We ran r2SCAN on Lu₂RuO₆ (Pc, monoclinic) and found that its maximum local moment m_max is 0.80 μ_B, its J_s is 0.00 T and its energy gain of the FM state over the most stable alternative spin configuration is -8 meV per magnetic atom.

When La₂MnAlSi₂ (P3̄m1, trigonal) is calculated with r2SCAN, the maximum local moment m_max is 3.76 μ_B, the J_s is 0.00 T, the abs((N_↑ − N_↓)/(N_↑ + N_↓)) at E_F is 0.00 % and the energy gain of the FM state over the most stable alternative spin configuration is -65 meV per magnetic atom.

We ran r2SCAN+rVV10 on Ge₃Se₇ (P1, triclinic) and found that its computed E_g is 1.38 eV. In the lab, Ge3Se7 (amorphous) shows an optical gap of 1.76 eV.

When ZnSi₃P₂ (I4̄m2, tetragonal) is calculated with LAK, the rigidity modulus is 66 GPa and the Young's modulus is 159 GPa.

When Cu₃GaO₆ (P2₁/c, monoclinic) is calculated with r2SCAN, the ΔE_f is -0.90 eV/atom.

We ran RPA on RPBE's orbitals, for r2SCAN's lowest face on AuBe (P213) and found that its surface formation energy calculated within the random-phase approximation (RPA) is 1.46 J/m^2.

When La₂Zn₂BN₃ (Imm2, orthorhombic) is calculated with r2SCAN, the crystal density is 5.83 g cm⁻³, the formation energy with respect to competing phases is 99 meV atom⁻¹, the crystal binding energy relative to isolated atoms is 5.02 eV/atom and the DOS at the Fermi level is 0.06 per eV per atom.

When ZrRuO₄ (P2/m, monoclinic) is calculated with r2SCAN, the magnetic moment is 0.03 Bohr magnetons per atom.

We ran r2SCAN on Na₄Ni₃AuF₁₂ (P2₁/c, monoclinic) and found that its magnetic moment is 0.00 Bohr magnetons per atom.

When Ba₂AgTaO₅ (Pnna, orthorhombic) is calculated with r2SCAN, the computed min. direct gap is 2.47 eV.

We ran r2SCAN+rVV10 on BiCuSe₂ (P3m1, trigonal) and found that its bulk modulus is 67 GPa.

We ran r2SCAN on Sn₄Si (I4₁/a, tetragonal) and found that its ΔE_f is 0.07 eV/atom.